Ge4SiSe6 (Cc) was studied in r2SCAN+rVV10, where its crystallographic density Dx equals 4.37 g/cm³, its energy relative to competing phases equals 131 meV per atom and its E_coh equals 3.57 eV atom⁻¹.
The (10-10) face of divanadium carbide (V2C) (P-3m1) was studied in DFT-r2SCAN, where its workfunction equals 3.2 eV.